First-principles data

r²SCAN+rVV10 run on lithium europium fluoride (LiEuF₃) in Pm3̄m, No. 221 finished: formation energy from the elements = -3.7 eV atom⁻¹